{"compound": "Sn2Rh2Ba", "space_group": "P4/nmm", "method": "r²SCAN", "R at λ = 450 nm [%]": 47, "R at λ = 550 nm [%]": 57, "R at λ = 633 nm [%]": 53, "R at λ = 650 nm [%]": 52}
{"compound": "Ga2Pt2LaSr", "space_group": "P-3m1", "method": "r²SCAN", "R at λ = 450 nm [%]": 38, "R at λ = 550 nm [%]": 50, "R at λ = 633 nm [%]": 57, "R at λ = 650 nm [%]": 60}
{"compound": "AlCuZr4", "space_group": "I422", "method": "r²SCAN", "R at λ = 450 nm [%]": 58, "R at λ = 550 nm [%]": 61, "R at λ = 633 nm [%]": 60, "R at λ = 650 nm [%]": 61}
{"compound": "Y2RhTe", "space_group": "R3m", "method": "r2SCAN+rVV10", "R at λ = 450 nm [%]": 43, "R at λ = 550 nm [%]": 37, "R at λ = 633 nm [%]": 39, "R at λ = 650 nm [%]": 41}
{"compound": "Ru2TiSi", "space_group": "P4/mmm", "method": "r²SCAN", "R at λ = 450 nm [%]": 54, "R at λ = 550 nm [%]": 52, "R at λ = 633 nm [%]": 51, "R at λ = 650 nm [%]": 51}
{"compound": "Hf12In3Bi", "space_group": "P4/mmm", "method": "r²SCAN", "R at λ = 450 nm [%]": 50, "R at λ = 550 nm [%]": 54, "R at λ = 633 nm [%]": 60, "R at λ = 650 nm [%]": 60}
{"compound": "GaIn3Au2Ca2", "space_group": "Cm", "method": "r²SCAN", "R at λ = 450 nm [%]": 62, "R at λ = 550 nm [%]": 56, "R at λ = 633 nm [%]": 57, "R at λ = 650 nm [%]": 57}
{"compound": "Zr3YC2S2", "space_group": "P3m1", "method": "r²SCAN", "R at λ = 450 nm [%]": 38, "R at λ = 550 nm [%]": 36, "R at λ = 633 nm [%]": 40, "R at λ = 650 nm [%]": 42}
{"compound": "Y6AsTe3S2", "space_group": "C2/m", "method": "r2SCAN+rVV10", "R at λ = 450 nm [%]": 22, "R at λ = 550 nm [%]": 33, "R at λ = 633 nm [%]": 43, "R at λ = 650 nm [%]": 45}
{"compound": "Pt2Rh6Mo", "space_group": "C2/m", "method": "r²SCAN", "R at λ = 450 nm [%]": 73, "R at λ = 550 nm [%]": 76, "R at λ = 633 nm [%]": 77, "R at λ = 650 nm [%]": 78}
{"compound": "Ga3Zn6La2", "space_group": "P-62m", "method": "r²SCAN", "R at λ = 450 nm [%]": 57, "R at λ = 550 nm [%]": 59, "R at λ = 633 nm [%]": 58, "R at λ = 650 nm [%]": 57}
{"compound": "Pt3Ni", "space_group": "Pmmm", "method": "r²SCAN", "R at λ = 450 nm [%]": 67, "R at λ = 550 nm [%]": 73, "R at λ = 633 nm [%]": 73, "R at λ = 650 nm [%]": 73}
{"compound": "La2MgAg3Ga4", "space_group": "P-4m2", "method": "r²SCAN", "R at λ = 450 nm [%]": 49, "R at λ = 550 nm [%]": 53, "R at λ = 633 nm [%]": 58, "R at λ = 650 nm [%]": 59}
{"compound": "Ga2Ru3Pa", "space_group": "P-3m1", "method": "r²SCAN", "R at λ = 450 nm [%]": 51, "R at λ = 550 nm [%]": 51, "R at λ = 633 nm [%]": 51, "R at λ = 650 nm [%]": 51}
{"compound": "Rh7La4P6", "space_group": "Im-3m", "method": "r²SCAN", "R at λ = 450 nm [%]": 35, "R at λ = 550 nm [%]": 44, "R at λ = 633 nm [%]": 56, "R at λ = 650 nm [%]": 56}
{"compound": "InNi2FeN", "space_group": "P4/mmm", "method": "r²SCAN", "R at λ = 450 nm [%]": 40, "R at λ = 550 nm [%]": 41, "R at λ = 633 nm [%]": 43, "R at λ = 650 nm [%]": 44}
{"compound": "GaMn3V2", "space_group": "Cmmm", "method": "r²SCAN", "R at λ = 450 nm [%]": 50, "R at λ = 550 nm [%]": 50, "R at λ = 633 nm [%]": 50, "R at λ = 650 nm [%]": 50}
{"compound": "PtFe2Ta", "space_group": "I-4m2", "method": "r²SCAN", "R at λ = 450 nm [%]": 55, "R at λ = 550 nm [%]": 52, "R at λ = 633 nm [%]": 54, "R at λ = 650 nm [%]": 55}
{"compound": "Rh3Si4", "space_group": "Pnma", "method": "r²SCAN", "R at λ = 450 nm [%]": 46, "R at λ = 550 nm [%]": 45, "R at λ = 633 nm [%]": 47, "R at λ = 650 nm [%]": 47}
{"compound": "Cd3Gd", "space_group": "P6_3/mmc", "method": "r²SCAN", "R at λ = 450 nm [%]": 52, "R at λ = 550 nm [%]": 60, "R at λ = 633 nm [%]": 59, "R at λ = 650 nm [%]": 59}
{"compound": "Sn6As2Te3Se", "space_group": "C2/m", "method": "r2SCAN+rVV10", "R at λ = 450 nm [%]": 71, "R at λ = 550 nm [%]": 74, "R at λ = 633 nm [%]": 74, "R at λ = 650 nm [%]": 74}
{"compound": "PdNa2Br5", "space_group": "Cmcm", "method": "r2SCAN+rVV10", "R at λ = 450 nm [%]": 16, "R at λ = 550 nm [%]": 23, "R at λ = 633 nm [%]": 32, "R at λ = 650 nm [%]": 34}
{"compound": "Hf2MgC", "space_group": "R-3m", "method": "r²SCAN", "R at λ = 450 nm [%]": 52, "R at λ = 550 nm [%]": 51, "R at λ = 633 nm [%]": 55, "R at λ = 650 nm [%]": 55}
{"compound": "Pt2ScSi", "space_group": "Cmcm", "method": "r²SCAN", "R at λ = 450 nm [%]": 53, "R at λ = 550 nm [%]": 50, "R at λ = 633 nm [%]": 47, "R at λ = 650 nm [%]": 46}